| crystal | space group | system | method | ħω of O (softer of two modes perpendicular to the path, fixed host) [meV] | vibrational quantum of O for the higher of two modes orthogonal to the reaction coordinate (rigid host) [meV] |
|---|---|---|---|---|---|
| C2SiTi3 | P63/mmc, hexagonal | O_i diffusion, at rest O takes a site of C and pushes that atom out, at the highest saddle for diffusion in three dimensions, O next to 1 C and 4 Ti | DFT (r2SCAN) | 78 | 86 |